Computed values

## Mo7Pt3W2 [#6]
AM05 results
density of states within about 0.4 eV of the Fermi level: 0.840 states/eV per atom

## Cu8Sb [I4/mmm]
mBEEF results
density of states within about 0.4 eV of the Fermi level: 0.299 states/eV per atom

## AlRu2Sc8 [#8], point defect Zr_Sc (5-fold site), 1 in every 24 substituted
DFT (r2SCAN) results
density of states within about 0.4 eV of the Fermi level: 0.791 states/eV per atom

## Ga6LaPt4 [#187], point defect Pd_Pt (8-fold site), 1 in every 12 substituted
hybrid DFT (HSE06) results
density of states within about 0.4 eV of the Fermi level: 0.304 states/eV per atom

## B2CaInO6 [#148], point defect Ga_In, 1 in every 4 substituted
hybrid DFT (HSE06) results
density of states within about 0.4 eV of the Fermi level: 0.342 states/eV per atom

## AlNiRu2Ti2 [#156]
HSE03 results
density of states within about 0.4 eV of the Fermi level: 0.674 states/eV per atom

## CGaHfTa [#164], point defect Ge_Ga, 1 in every 8 substituted
hybrid DFT (HSE06) results
density of states within about 0.4 eV of the Fermi level: 0.257 states/eV per atom

## Zr2Cu2Zn [P4/mbm], neutral Zn vacancy, 30-atom cell
DFT (LDA) results
density of states within about 0.4 eV of the Fermi level: 0.989 states/eV per atom

## AgLa2Ni4P3 [#115], neutral point defect La_Ni (site 1 of 3), 30-atom host supercell
DFT (r2SCAN) results
density of states within about 0.4 eV of the Fermi level: 0.443 states/eV per atom

## SrNiSn3 [I4mm], K substituting for Sr, 1 in 5
hybrid DFT (HSE06) results
density of states within about 0.4 eV of the Fermi level: 0.300 states/eV per atom

## AsPt5Zn [#123], neutral point defect B_i, 28-atom host supercell
r2SCAN+D3(BJ)+SOC results
density of states within about 0.4 eV of the Fermi level: 0.268 states/eV per atom

## Ta3Nb4N7 [Amm2], O substituting for N (site 1 of 7), 14.3% O
DFT (r2SCAN) results
density of states within about 0.4 eV of the Fermi level: 0.190 states/eV per atom

## Si3C [P-6m2]
DFT (LDA) results
density of states within about 0.4 eV of the Fermi level: 0.220 states/eV per atom

## InNi3S2Sn [#166], point defect Zn_In, 1 in every 4 substituted
DFT (r2SCAN) results
density of states within about 0.4 eV of the Fermi level: 0.433 states/eV per atom

## CoIn5 [I4/mcm], (100) surface, 3.5 Å film
WC results
remark: doubtful
density of states within about 0.4 eV of the Fermi level: 0.817 states/eV per atom

## La2CoAl8 [Cmmm]
DFT-PBEsol results
density of states within about 0.4 eV of the Fermi level: 0.361 states/eV per atom

## B2 CoFe [#221], point defect Cd_Fe, 1 in every 16 substituted
r2SCAN+rVV10 results
density of states within about 0.4 eV of the Fermi level: 0.322 states/eV per atom
spin polarisation near the Fermi level: -16.27 %
net spin moment of the cell: 72.87 μB
largest spin moment on one atom: 3.090 μB

## NiSe6V2 [#12], point defect S_Se (site 2 of 3), 1 in every 18 substituted
HSE06+D3(BJ) results
density of states within about 0.4 eV of the Fermi level: 0.173 states/eV per atom

## ordered TiTa0.75Nb0.25C2 [#2], point defect B_C (site 4 of 4), 1 in every 16 substituted
DFT-PBEsol results
density of states within about 0.4 eV of the Fermi level: 0.296 states/eV per atom

## BiO2Y2 [#139], point defect In_Bi, 1 in every 5 substituted
DFT (r2SCAN) results
density of states within about 0.4 eV of the Fermi level: 0.217 states/eV per atom

## FeSi-type GaPd, point defect Al_Ga, 1 in every 16 substituted
hybrid DFT (HSE06) results
density of states within about 0.4 eV of the Fermi level: 0.242 states/eV per atom

## Zr4Ru7Si6 [Im-3m]
N12 results
density of states within about 0.4 eV of the Fermi level: 0.695 states/eV per atom

## Al3Cu3Ni2 [#189], point defect In_Al, 1 in every 9 substituted
DFT-PBEsol results
density of states within about 0.4 eV of the Fermi level: 0.295 states/eV per atom

## In6MgZr5 [#2]
SCAN+rVV10 results
density of states within about 0.4 eV of the Fermi level: 0.535 states/eV per atom

## O2Pb [#62], point defect S_O (4-fold site), 12.5% S substitution
HISS results
remark: doubtful: the average over energy may be far from the value at the Fermi level itself, and can even change the other way
density of states within about 0.4 eV of the Fermi level: 0.039 states/eV per atom

## F5OTi2 [#44], point defect N_O, 1 in every 4 substituted
DFT (r2SCAN) results
density of states within about 0.4 eV of the Fermi level: 0.321 states/eV per atom
spin polarisation near the Fermi level: 81.51 %
net spin moment of the cell: 3 μB
largest spin moment on one atom: 0.406 μB

## Sc6Ir3RhCu2 [Cm]
DFT (LDA) results
density of states within about 0.4 eV of the Fermi level: 0.561 states/eV per atom

## 1T-SiTe2, point defect As_Te, 1 in every 36 substituted
TASK results
remark: doubtful
density of states within about 0.4 eV of the Fermi level: 0.264 states/eV per atom

## La2Pt4GeSi3 [P-4m2], neutral N interstitial, 30-atom cell
r2SCAN+SOC results
density of states within about 0.4 eV of the Fermi level: 0.386 states/eV per atom

## Ba4Ca2Sr [#166], point defect Ta_Ca, 12.5% Ta substitution
OFR2 results
density of states within about 0.4 eV of the Fermi level: 1.480 states/eV per atom

## Fe5Si3 [#229]
DFT (r2SCAN) results
density of states within about 0.4 eV of the Fermi level: 0.413 states/eV per atom
spin polarisation near the Fermi level: 73.80 %
largest spin moment on one atom: 2.766 μB
lab value: Fe5Si3 (D8_8 (Mn5Si3 type), P63/mcm): ordered moment 1.05 μB (for Fe, 0 K, 4d site)

## HoPdBi [F-43m]
DFT-PBEsol results
density of states within about 0.4 eV of the Fermi level: 1.934 states/eV per atom
spin polarisation near the Fermi level: -80.33 %
largest spin moment on one atom: 3.635 μB